Computed values

| Crystal | Symmetry | Case | Functional | Remark | Isotropic hyperfine coupling to arsenic-75 [MHz] | Axial hyperfine interaction parameter b for ⁷⁵As (where A∥ = a + 2b) [MHz] |
|---|---|---|---|---|---|---|
| zinc-blende GaAs | F-43m | Si on As's site next to a vacancy of As, charge +1, spin 1/2, about Cs symmetry, nucleus: As with 4 Ga at 2.45 to 2.48 Å, 2.45 Å from the atom with the most spin | r²SCAN on HSE06 geometries | this charge is never the stable one; the isotropic part lacks core polarization; in a test radical the isotropic part was over 25% off the all-electron value | 39.3 | 13.1 |